According to LDA, tetragonal Ca2SbTaO6 (I4/m, tetragonal) has a theoretical E_g (direct) of 1.367 eV.
According to AM05, tetragonal Sn2ScKO6 (P4/mmm, tetragonal) (at 4 GPa) has a theoretical E_g (direct) of 2.543 eV.
According to HSE06@PBE, orthorhombic AlGaZnO4 (Imma, orthorhombic) (+1% biaxial strain in the (001) plane) has a theoretical E_g (direct) of 5.001 eV.
According to HSE06@PBE, tetragonal ordered Ge0.5Si0.5O2 (I41md, tetragonal) has a theoretical E_g (direct) of 5.316 eV.